Calculated properties

compound & space group & method & energy relative to the composition-weighted average of K2Ag4S3 and Na2Ag4S3 in their C2/m forms [meV/atom] \\
\hline
KNaAg4S3 & Cm, no. 8 & DFT-PBEsol & 8.87 \\